[PBE0-D3(BJ)] gaseous AsF: dipole moment = 1.67 D, HOMO energy = -6.84 eV, calculated HOMO-LUMO gap = 4.08 eV, zero-point energy = 4.1 kJ/mol, standard entropy at 298 K = 237 J/(mol K), harmonic wavenumber of the strongest infrared band = 688 cm-1
[rev-vdW-DF2//r2SCAN+rVV10] amorphous Al2O3 surface bearing 7.2 OH groups per nm², full inhibitor layer of bis(dimethylamino)dimethylsilane (bound by SiMe2(NMe2)2 + H* → SiC4H12N* + C2H7N), 1.11 nm² cell, 1.8 molecules per nm² (remark: r2SCAN+rVV10 missed its lab check on layers' densities and losses; one patch of a glass that a learned potential made; the full layer is bonded otherwise than a lone molecule; the slab has a lower form): mean reaction energy per molecule = -1.20 eV, reaction energy of putting back the most weakly held molecule = -1.17 eV
[harmonic transition-state theory on r2SCAN+rVV10//rev-vdW-DF2] reaction Ru(acac)2(CO)* → Ru(acac)2* + CO* on Ru(10-15), acac: acetylacetonate (remark: the same calculation in rev-vdW-DF2 missed its lab check on barriers): log10 of the forward rate constant in s⁻¹ (200 °C) = 12.6, log10 of the forward rate constant in s⁻¹ (300 °C) = 12.6, log10 of the forward rate constant in s⁻¹ (400 °C) = 12.6, log10 of the backward rate constant in s⁻¹ (300 °C, per site at unit coverages) = 9.1
[scalar-relativistic r2SCAN] pair of neutral O and La atoms in vacuum, lowest electronic state found, the interaction energy over the bare nuclei's repulsion (remark: not checked against measurements; r2SCAN's free La atom has a configuration that isn't the lowest in CCSD(T)): screening function (1.4 Å apart) = -0.000462, screening function (1.5 Å apart) = -0.00124
[LAK ΔSCF on r2SCAN geometries] amorphous Ga-Zn oxide (Ga:Zn = 2:1), Zn atom (neighbours O at 1.96, 2.00, 2.06, 2.11 and 2.17 Å; nearest metal Ga at 2.75 Å; 3.37 Å from the defect) at an O vacancy (charge +2; the missing O was bonded to 3 Ga; nearest metals Ga at 2.4 Å, Ga at 2.5 Å, Ga at 2.6 Å, Ga at 2.8 Å and Zn at 3.0 Å) (remark: not checked against measurements; a learned potential made the glass; includes a lasting rearrangement of the glass; without the cell's charged background, about 0.2 eV higher per unit of positive charge): core-level Zn 2p binding-energy shift (relative to its element's mean in the defect-free film) = -0.42 eV
[LAK on r2SCAN geometries] amorphous oxide with a metal composition of In:Ga:Zn = 4:1:1, O atom (neighbours In at 2.06 Å (which has 5 O), In at 2.12 Å (5 O), In at 2.14 Å (5 O); 2.24 Å from the defect) at an O vacancy (charge +2; the missing O was bonded to 4 In; nearest metals In at 2.3 Å, In at 2.3 Å, In at 2.5 Å, In at 2.6 Å and Ga at 3.7 Å) (remark: such values missed their lab check; a learned potential made the glass): quadrupole coupling C_Q of ¹⁷O = 5.33 MHz, field-gradient asymmetry η = 0.07
[r2SCAN+rVV10] Si(111):H (1 H per top Si), etch step (*Si)3SiH + CF3(g) → (*Si)3Si• + CHF3(g) (CF3• taking H), 1.15 nm² cell (remark: its k-points omit Γ, so the gap may be too wide): highest occupied level of the slab (before the step, relative to vacuum) = -5.05 eV, lowest unoccupied level of the slab (before the step, relative to vacuum) = -3.62 eV, highest occupied level of the slab (after the step, with any gaseous product gone, relative to vacuum) = -5.06 eV, lowest unoccupied level of the slab (after the step, with any gaseous product gone, relative to vacuum) = -3.95 eV
[PBEsol on rescaled r2SCAN geometries] hexagonal tantalum nitride (space group P-6m2, No. 187), free-standing (0001) slab, 0.72 nm thick,, 5 atomic layers, both faces Ta-terminated, with 6.7 O atoms/nm² adsorbed in an ordered layer on the top face, 300 K, current along [11-20] (remark: not checked against measurements; a slightly lower magnetic state may exist): ballistic conductance per width = 7.69 G₀/nm, ballistic conductance per cross-sectional area = 0.830 ×10¹⁵ S/m², ratio to the bulk's ballistic conductance per area = 17.9, ratio to the bulk's conductivity (at the same constant relaxation time) = 17.0
[PBEsol ΔSCF on r2SCAN+rVV10 geometries] clean Cu(111), C atom (bonded to 2 H, N and C) of intact adsorbed BuNH2, coverage 1.14 per nm² (remark: its lab check passed, but had no case like this; the hole is probably overscreened in this small cell): core-level C 1s binding energy (from the Fermi level, calibrated to one measured line) = 285.89 eV
[ωB97M-V//ωB97X-D3(BJ)] gas-phase dissociation Si(OtBu)3 → Si(OtBu)2 + OtBu (remark: not checked against measurements): bond dissociation energy at 0 K = 2.82 eV
[LAK on r2SCAN geometries] InP:Si (F-43m, N_Si = 3.1×10²⁰ cm⁻³, 1.56% of In sites), periodic array of neutral dopants, at the undoped r2SCAN+rVV10 lattice, no spin-orbit coupling (remark: not checked against measurements; the sampled k-points may miss some valleys): Fermi level above the conduction band edge (undoped host with as many electrons in jellium) = 0.728 eV
[PBE0-D3(BJ)//ωB97X-D3(BJ)] gas-phase dissociation SnMe(OH)3 → Sn(OH)3 + CH3 (remark: not checked against measurements): bond dissociation energy at 0 K = 2.82 eV
[LAK with a full core hole on r2SCAN geometries] amorphous In-Ga-Zn oxide (In:Ga:Zn = 2:1:2), O atom (neighbours Zn at 2.00 Å (which has 4 O), Zn at 2.03 Å (4 O), In at 2.08 Å (4 O), In at 2.20 Å (5 O); 2.93 Å from the defect) at an O vacancy (charge 0; the missing O was bonded to 2 In and 2 Zn; nearest metals Zn at 1.8 Å, In at 1.9 Å, Zn at 2.2 Å, In at 2.5 Å and In at 2.9 Å), 1 eV broadening, energy scale calibrated to ZnO's measured peak (remark: such values missed their lab check; a learned potential made the glass; it may ionize in a larger cell): peak energy of the O K-edge absorption (5th of 5 peaks) = 547.4 eV
[ωB97M-V//ωB97X-D3(BJ)] gaseous Ag(C2H4)⁻, in loosely held pieces, anion of: (ethylene)silver: ground-state spin multiplicity = 1
[r2SCAN meta-GGA] amorphous phase of InGaZnO4 (3 K/ps quench), O atom (bonded to 1 In and 2 Ga; 2.59 Å from the defect) at an O vacancy holding one H (charge -1; as H on metal; the missing O was bonded to 2 Ga and 2 Zn; nearest metals Zn at 1.3 Å, Zn at 1.6 Å, Ga at 2.3 Å, In at 2.8 Å and Ga at 3.2 Å) (remark: not checked against measurements; a learned potential made the glass; it may ionize in a larger cell; metals trap two of the electrons, and in HSE06 such forms are almost never as stable as charge +1; without the cell's charged background, about 0.2 eV higher per unit of positive charge; with the core hole its sign may differ): initial-state O 1s binding-energy shift (relative to its element's mean in the defect-free film) = -0.55 eV, initial-state O 1s binding-energy shift (relative to the same atom without the defect) = -0.22 eV
[r2SCAN meta-GGA] amorphous In-Zn mixed oxide with a molar In-to-Zn ratio of 1:1, Zn atom (neighbours O at 2.03, 2.05, 2.06 and 2.08 Å; H at 1.82 Å; nearest metal Zn at 2.97 Å; 1.82 Å from the defect) at interstitial H (charge 0; as H on metal; nearest metals Zn at 1.8 Å, Zn at 1.8 Å, Zn at 2.9 Å, Zn at 3.1 Å and In at 3.6 Å) (remark: a learned potential made the glass; the isotropic part lacks core polarization; this form is never the stable one in HSE06): isotropic ⁶⁷Zn hyperfine coupling = -39.7 MHz, principal ⁶⁷Zn hyperfine value (smallest in size) = -28.4 MHz, principal ⁶⁷Zn hyperfine value (middle in size) = -37.5 MHz, principal ⁶⁷Zn hyperfine value (largest in size) = -53.2 MHz
[r2SCAN meta-GGA] an extra Cu atom in amorphous SiO2 of ordinary density, built by bond switching, charge -1, Fermi level at mid-gap, mean over cells' lowest sites (remark: not checked against measurements; the glass is a bond-switching model): solution energy (against bulk Cu) = 4.28 eV, solution energy (against a free Cu atom) = 0.38 eV
[LAK on r2SCAN geometries] Sn-doped Si (Fd-3m, 3.12 at.% substitutional Sn, 1.5×10²¹ cm⁻³), periodic array of neutral dopants, at the undoped r2SCAN lattice, no spin-orbit coupling (remark: not checked against measurements): shift of the valence band edge on doping (aligned at the host's cores) = 0.078 eV, spectral weight kept by the valence band edge = 95 %, share of the valence band edge on Sn = 8.7 %, shift of the conduction band edge on doping (aligned at the host's cores) = 0.003 eV, spectral weight kept by the conduction band edge = 98 %, share of the conduction band edge on Sn = 4.8 %
[ωB97M-V//ωB97X-D3(BJ)] gas-phase abstraction reaction of SiH2I2 with SiH3 to give SiH2I and SiH3I (remark: this method missed its lab check on activation energies): activation enthalpy at 298 K (from separated reactants, doublet path) = 22.6 kJ/mol
[r2SCAN-D4//ωB97X-D3(BJ)] unimolecular decomposition of IF2(g) to IF(g) and F(g) (remark: not checked against measurements): bond dissociation energy at 0 K = 2.39 eV
[HSE06 hybrid DFT] O vacancy near the interface of HfO2/SiO2 on the (001) surface of Si, 0.3 Å into the Si from interface 1, the upper (001) face of Si against SiO2, total charge 0, reaction: among the atoms of Si-Si + HCl, a step that breaks Si-Si, Hf-Cl and O-H and forms Si-H, Si-Cl and Si-H (remark: one path at one site in one model; an end point may not be fully relaxed; not checked against measurements): energy of the initial state relative to the neutral site alone and HCl in the gas = -0.83 eV
[PBEsol on rescaled r2SCAN geometries (VASP)] Ag (space group Fm-3m), Sc on Ag's site at the intrinsic stacking fault on (111) (remark: not checked against measurements): segregation energy (on the site nearest the fault plane, negative if bound) = 0.006 eV, segregation energy (on the lowest site near the fault, negative if bound) = -0.001 eV
[rev-vdW-DF2] 3-atom Ir cluster on β-Si3N4(0001) with 6.0 Si-H and 6.0 NH per nm², lowest form found, including any reaction with the surface (remark: the same calculation in r2SCAN+rVV10 missed its lab check; it reacts with the surface, and a lower structure may well be missing): binding energy per atom against isolated adatoms (positive if bound) = 1.48 eV, energy per atom relative to the bulk metal = 2.06 eV, binding energy per atom against free atoms (positive if bound) = 5.65 eV
[HSE06 + one-dimensional multiphonon theory] monoclinic HZO (space group Pc, No. 7), point defect Pt_Hf, net spin 1 μB at charge -3 and 0 μB at charge -4 (remark: it has rearranged away from the named sites; one charge is never the lowest (negative U); one vibration describes it poorly; the repulsion is overstated; such values missed their lab check badly, and real capture can be far faster): direct multiphonon capture cross-section at 300 K (electron capture at charge -3) = 2.3e-20 cm², direct multiphonon capture cross-section at 150 K (electron capture at charge -3) = 8.4e-22 cm², direct multiphonon capture cross-section at 450 K (electron capture at charge -3) = 1.1e-19 cm², direct multiphonon capture coefficient at 300 K (electron capture at charge -3) = 2e-13 cm³/s, activation energy of the capture cross-section near 300 K (electron capture at charge -3) = 0.11 eV
[ωB97M-V//ωB97X-D3(BJ)] CO⁺ + RuF + 2e⁻ fragmentation channel of gas-phase RuF(CO) under electron impact (remark: not checked against measurements): thermochemical threshold energy at 0 K = 15.89 eV
[ωB97X-D3(BJ)] the gas-phase addition RuO4 + H2 → RuH(O)3(OH): Hirshfeld charge on the Ru in the first reactant = 1.07 e, H-H distance (reacting bond in the second reactant) = 0.76 Å, H-H Mayer bond order (reacting bond in the second reactant) = 1.00
[r2SCAN+rVV10] Si40C44H60 model of a-SiC:H at 42 at% H, reaction Si-H + H2 → Si-H + H2 of one molecule with one Si-H bond, at one 1.48 Å bond picked as typical, with the attacked Si bonded to H at 1.48, C at 1.85, C at 1.87 and C at 1.89 Å, and the leaving H to 1 Si (remark: the glass is a bond-switching model; an exchange, so it measures only a rearrangement of the glass): zero-point correction to the reaction energy (from the free gas and the empty glass, with the by-product removed to the gas) = 0.00 eV
[transition-state theory on rev-vdW-DF2 on r2SCAN+rVV10 geometries] densified a-SiO2, one NH3 molecule (remark: not checked against measurements; the glass is a bond-switching model; uncertain by an order of magnitude or more; a real film may be far more permeable; in some cells a lower path may be missing, or one of the path's saddles is unconfirmed, so the barrier may be too low): log10 of the permeability in mol/(m s Pa) (dilute gas, 200 °C, median over 5 cells) = -28.9, log10 of the permeability in mol/(m s Pa) (dilute gas, 400 °C, median over 5 cells) = -25.1, log10 of the permeability in mol/(m s Pa) (dilute gas, 900 °C, median over 5 cells) = -21.2
[ωB97M-V//ωB97X-D3(BJ)] removal of one neutral fluorine atom from gaseous SiHFBr2⁻ to leave SiHBr2⁻ (remark: not checked against measurements): dissociation energy at 0 K = 4.54 eV
[r2SCAN meta-GGA] nitrogen-on-oxygen substitutional defect in amorphous indium-gallium-zinc oxide (In:Ga:Zn molar ratio of 2:1:1), at an O site originally bonded to In at 2.10 Å, In at 2.17 Å, In at 2.19 Å, In at 2.38 Å (remark: a learned potential made the glass; not checked against measurements, and a related check on crystals missed; one site in one model): reaction energy of filling the O vacancy (negative if favourable) (from ½N2, charge 0 when empty and -1 when filled, Fermi level at the conduction band minimum) = 0.00 eV, reaction energy of filling the O vacancy (negative if favourable) (from ½N2, charge +2 when empty and -1 when filled, Fermi level at the conduction band minimum) = -0.07 eV
[RPBE//rev-vdW-DF2] SiBr2Cl2 adsorbed on the Si-terminated (112) surface of tetragonal WSi2 (remark: the same calculation in rev-vdW-DF2 missed its lab check): adsorption energy (negative if bound) = 0.26 eV, formation energy (against HCl(g), SiH4(g), HBr(g) and H2(g)) = -2.42 eV
[harmonic transition-state theory on optB88-vdW//rev-vdW-DF2] reaction TiCpCl3* → TiCl3* + (Cp)* on Si-terminated C54-TiSi2(111) (remark: the same calculation in rev-vdW-DF2 missed its lab check on barriers; DFT didn't follow the whole path): log10 of the forward rate constant in s⁻¹ (200 °C) = 1.1, log10 of the forward rate constant in s⁻¹ (300 °C) = 3.0, log10 of the forward rate constant in s⁻¹ (400 °C) = 4.3, log10 of the reaction probability per collision from the gas (300 °C) = -8.2